First-principles data

HSE06 predicts that Y3Sc2InN6 (C2/m) (+3.6% uniaxial strain along [010], other dimensions held) has a calculated band gap of 1.67 eV. PBEsol+SOC predicts that IrPd3In4 (P4/mmm, no. 123) has a calculated band gap of 0.00 eV.